First-principles data

We ran r²SCAN on the (001) surface plane of Nb4Se8Sn (#216) (t_film = 5.3 Å) and found that its work function is 4.9 eV.